1. FePS (space group Pmn21): r²SCAN rms displacement at 298 K (S, a) 0.061 Å, rms displacement at 298 K (S, b) 0.055 Å, rms displacement at 298 K (S, c) 0.056 Å
2. SrSb (space group P-62m): r²SCAN+rVV10 vibrational free energy (50 K) 18 meV/atom, vibrational free energy (100 K) 10 meV/atom, vibrational free energy (200 K) -19 meV/atom, vibrational free energy (298 K) -60 meV/atom, vibrational free energy (600 K) -230 meV/atom, vibrational free energy (1000 K) -515 meV/atom